Compound & System & Method & Remark & Hill average of the bulk modulus, KH [GPa] & Isotropic aggregate shear modulus, (GV + GR)/2 [GPa] \\
\hline
vacancy-compensated Sb-doped Pca2₁ Hf0.5Zr0.5O2, Sb on 6.25% of cation sites and vacancies on 1.56% of O sites & relaxed lattice parameters and positions (zero stress), one Hf15Zr15Sb2O63 SQS, no configurational averaging & r2SCAN+rVV10 & not checked against measurements & 202 & 105 \\
polar orthorhombic (Pca21) HfO2 with Sc on 6.25% of the cation sites and F on 3.12% of the anion sites & stress-free, one quasi-random Hf30Sc2O62F2 cell & HSE06 & not checked against measurements & 215 & 116 \\